Calculated properties

## non-crystalline SiO<sub>2</sub> with 4.1 surface OH groups per square nanometer, TiBr4 adsorbed on a full inhibitor layer of (dimethylamino)trimethylsilane (bound by SiMe3(NMe2) + H* → SiC3H9* + C2H7N; 2.8 per nm²), 1.45 nm² cell, gas at 10 Pa
transition-state theory on HSE06-D3(BJ)//r2SCAN+rVV10 results
remark: not checked against measurements; one patch of a glass that a learned potential made; the slab has a lower form; with estimated vibrations
log10 of the equilibrium fractional coverage by the intact molecule, ignoring reactions (400 °C): -8.8

## hydroxylated m-HfO<sub>2</sub>(-111) (2.3 terminal OH/nm², 2.3 bridging OH/nm²), reaction O-H* + HfCp(NMe2)3 → O-Hf(NMe2)3* + CpH (HfCp(NMe2)3 = (cyclopentadienyl)tris(dimethylamido)hafnium), 1.31 nm² cell, gas at 10 Pa
transition-state theory on optB88-vdW//r2SCAN+rVV10 results
remark: r2SCAN+rVV10 missed its lab check on sticking probabilities; a lower path may exist; with estimated vibrations
log10 of the rate constant of the reaction from the adsorbed state in s⁻¹ (250 °C): 6.0

## clean ruthenium (10-10) surface, reaction MoCl5 → MoCl4* + Cl* at a full inhibitor layer of aniline (bound by aniline → C6H6N* + ½ H2; 3.3 per nm²), 0.92 nm² cell, gas at 10 Pa
transition-state theory on r2SCAN+rVV10 results
remark: not checked against measurements; each molecule is taken to wait as the bound ion; its electronic state is in doubt; r2SCAN+rVV10's magnetism here may be an artefact; the adsorbed precursor is ionized, so this holds only at about one per cell; the inhibitors move aside, over an unknown barrier; the product can fall back, so it assumes a further step that takes 1 s; with estimated vibrations
log10 of the net rate per site in s⁻¹, ignoring competing reactions (250 °C): -10.0
log10 of the net rate per site in s⁻¹, ignoring competing reactions (400 °C): -8.2
log10 of the net rate per site in s⁻¹, ignoring competing reactions (550 °C): -7.9

## clean tungsten (110) surface, reaction SiH3(NiPr2) → SiH2(NiPr2)* + H* (SiH3(NiPr2) = (diisopropylamino)silane) at a full inhibitor layer of aniline (bound by aniline → C6H6N* + ½ H2; 2.7 per nm²), less one molecule per cell,, 1.48 nm² cell, gas at 10 Pa
transition-state theory on r2SCAN+rVV10 results
remark: not checked against measurements; assumes that the H is carried off; with estimated vibrations
log10 of the net rate per site in s⁻¹, ignoring competing reactions (150 °C): 4.3
log10 of the net rate per site in s⁻¹, ignoring competing reactions (250 °C): 4.3
log10 of the net rate per site in s⁻¹, ignoring competing reactions (350 °C): 4.3

## w-CoO(0001) with a bridging OH density of 5.7 × 10¹⁴ cm⁻² (Co native oxide model), tetrakis(dimethylamido)hafnium adsorbed on a full inhibitor layer of 3-hexyne (bound by hexyne + H* → C6H11*; 2.8 per nm²), 1.40 nm² cell
r2SCAN+rVV10 results
remark: not checked against measurements
molecular adsorption energy (negative if bound): -0.61 eV

## TiN (100), bare, reaction [C4H6O2]H* + RuO4 → [C4H6O2]ORuO2(OH)* at a full inhibitor layer of butanoic acid (bound by nPrCOOH → C4H7O2* + ½ H2; 5.6 per nm²), 1.78 nm² cell
r2SCAN+rVV10 results
remark: not checked against measurements; an unconfirmed saddle
transition-state energy (relative to the separated reactants): 0.10 eV

## clean molybdenum (110) surface, MoF6 adsorbed on a full inhibitor layer of trimethoxy(propyl)silane (bound by Si(nPr)(OMe)3 → SiC5H13O2* + CH2O* + ½ H2; 2.0 per nm²), less one molecule per cell,, 1.54 nm² cell
transition-state theory on rev-vdW-DF2//r2SCAN+rVV10 results
remark: not checked against measurements; the reference layer relaxed to a lower form; with estimated vibrations
Arrhenius activation energy of molecular desorption (400 °C): 4.17 eV
log10 of the rate constant of molecular desorption in s⁻¹ (250 °C): -24.0
log10 of the rate constant of molecular desorption in s⁻¹ (400 °C): -15.0
log10 of the rate constant of molecular desorption in s⁻¹ (550 °C): -9.3

## Si<sub>0.5</sub>Ge<sub>0.5</sub>(100) with Si–Ge dimers each carrying OH on the Si and H on the Ge, the OH alternating sides along the row, MoO2Cl2 adsorbed on a full inhibitor layer of (dimethylamino)trimethylsilane (bound by SiMe3(NMe2) + H* → SiC3H9* + C2H7N; 3.3 per nm²), less one molecule per cell,, 1.22 nm² cell
transition-state theory on r2SCAN+rVV10 results
remark: not checked against measurements; one random arrangement of the alloy; with estimated vibrations
Arrhenius activation energy of molecular desorption (400 °C): 0.83 eV
log10 of the prefactor of molecular desorption in s⁻¹ (400 °C): 17.9
log10 of the rate constant of molecular desorption in s⁻¹ (250 °C): 9.9
log10 of the rate constant of molecular desorption in s⁻¹ (400 °C): 11.7
log10 of the rate constant of molecular desorption in s⁻¹ (550 °C): 12.8

## clean copper (111) surface, reaction [C2H3O2]* + HfCp(OMe)3 → OMe* + [C2H3O2]Hf(C5H5)(OMe)2* (HfCp(OMe)3 = (cyclopentadienyl)trimethoxohafnium) at a full inhibitor layer of acetic acid (bound by AcOH → C2H3O2* + ½ H2; 6.7 per nm²), less one molecule per cell,, 1.48 nm² cell, gas at 10 Pa
transition-state theory on optB88-vdW//r2SCAN+rVV10 results
remark: not checked against measurements; with estimated vibrations
log10 of the rate constant of the reaction from the adsorbed state in s⁻¹ (250 °C): -1.4

## non-crystalline InGaZnO<sub>4</sub> with 6.9 surface OH groups per square nanometer, tetrakis(tert-butoxo)hafnium adsorbed, 2.33 nm² cell, gas at 10 Pa
transition-state theory on r2SCAN+rVV10 results
remark: not checked against measurements; includes a rearrangement of the surface; one patch of a glass that a learned potential made; the adsorbed molecule has a nearly broken bond; the slab has a lower form
log10 of the equilibrium fractional coverage by the intact molecule, ignoring reactions (250 °C): 0.0

## amorphous Al2O3 with 7.2 F per nm², reaction MoCl5 → MoCl4* + Cl*, 1.11 nm² cell
r2SCAN+rVV10 results
remark: this method missed its lab check on barriers; one patch of a glass that a learned potential made; the saddle may be that of another motion; the slab has a lower form
transition-state energy (relative to the separated reactants): -0.33 eV

## hydroxylated monoclinic ZrO2(-111), with 4.5 bridging OH per nm², carrying the product of O-H* + MoO2Br2 → O-MoO2Br* + HBr, reaction MoO2Br* + H2 → MoHOBr(OH)*, 1.33 nm² cell, gas at 10 Pa
transition-state theory on r2SCAN+rVV10 results
remark: not checked against measurements; the product can fall back, so it assumes a further step that takes 1 s; with estimated vibrations
log10 of the net rate per site in s⁻¹, ignoring competing reactions (150 °C): -17.0
log10 of the net rate per site in s⁻¹, ignoring competing reactions (250 °C): -15.9
log10 of the net rate per site in s⁻¹, ignoring competing reactions (350 °C): -15.2
log10 of the net rate per site in s⁻¹, ignoring competing reactions (450 °C): -14.8

## disordered RuO2 layer on Ru(0001), with 3.8 OH per nm² (a model of ruthenium's native oxide), carrying the product of O-H* + Mo(NMe2)4 → O-Mo(NMe2)3* + HNMe2, reaction Mo(NMe2)3* + H2 → MoH(NMe2)2* + HNMe2, 1.57 nm² cell
RPBE//r2SCAN+rVV10 results
remark: not checked against measurements; its electronic state is in doubt; one patch of a glass that a learned potential made; the precursor's own reaction is doubtful
activation barrier (from the adsorbed state): 2.08 eV
transition-state energy (relative to the separated reactants): 2.05 eV
reaction energy (from the separated reactants to the adsorbed products): 0.33 eV
reaction energy (from the separated reactants to the separated products): 0.12 eV
desorption energy of the gaseous product: -0.21 eV

## amorphous MoO3 with 4.1 OH per nm² (a model of molybdenum's native oxide), reaction Ru(tmm)(CO)3 → Ru(tmm)(CO)2* + CO (Ru(tmm)(CO)3 = tricarbonyl(trimethylenemethane)ruthenium) at a full inhibitor layer of ethanol (bound by EtOH + OH* → C2H5O* + H2O; 3.4 per nm²), less one molecule per cell,, 1.46 nm² cell, gas at 10 Pa
transition-state theory on rev-vdW-DF2//r2SCAN+rVV10 results
remark: not checked against measurements; from a constrained structure, not a true saddle; one patch of a glass that a learned potential made; with estimated vibrations
log10 of the net rate per site in s⁻¹, ignoring competing reactions (150 °C): -12.0
log10 of the net rate per site in s⁻¹, ignoring competing reactions (250 °C): -9.7
log10 of the net rate per site in s⁻¹, ignoring competing reactions (350 °C): -8.0

## GaN(0001) with 3/4 ML OH and 1/4 ML H<sub>2</sub>O on the top-layer Ga atoms, full inhibitor layer of butanethiol (bound by BuSH + OH* → C4H9S* + H2O), 1.05 nm² cell, 2.9 molecules per nm²
rev-vdW-DF2//r2SCAN+rVV10 results
remark: r2SCAN+rVV10 missed its lab check on layers' densities and losses; another form might fill its gaps; the slab has a lower form; this layer may not form
mean reaction energy per molecule: -0.07 eV

## Si(100)-(2×1), with one H on each dimer atom, carrying the product of Mo(cht)(CO)3 → Mo(cht)(CO)2* + CO, reaction Mo(cht)(CO)2* + H2 → Mo(cht)(CO)(H2)* + CO, 1.18 nm² cell, gas at 10 Pa
transition-state theory on HSE06-D3(BJ)//r2SCAN+rVV10 results
remark: not checked against measurements; the saddle may be that of another motion; with estimated vibrations
log10 of the net rate per site in s⁻¹, ignoring competing reactions (150 °C): -16.2
log10 of the net rate per site in s⁻¹, ignoring competing reactions (250 °C): -12.0
log10 of the net rate per site in s⁻¹, ignoring competing reactions (350 °C): -9.2
log10 of the net rate per site in s⁻¹, ignoring competing reactions (450 °C): -7.1

## a-Si<sub>3</sub>N<sub>4</sub> slab terminated by NH<sub>2</sub> (4.3 nm⁻²) and NH (4.3 nm⁻²), reaction [C9H21NO3Si]H* + Hf(NMe2)4 → [C9H21NO3Si]Hf(NMe2)3* + HNMe2 (Hf(NMe2)4 = tetrakis(dimethylamido)hafnium) at a full inhibitor layer of (3-aminopropyl)triethoxysilane (bound by APTES → SiC9H22NO3* + H*; 1.7 per nm²), less one molecule per cell,, 1.16 nm² cell, gas at 10 Pa
transition-state theory on rev-vdW-DF2//r2SCAN+rVV10 results
remark: not checked against measurements; its edge-sharing tetrahedra may be unusually reactive; one patch of a glass that a learned potential made; the slab has a lower form; with estimated vibrations
log10 of the rate constant of the reaction from the adsorbed state in s⁻¹ (250 °C): -0.9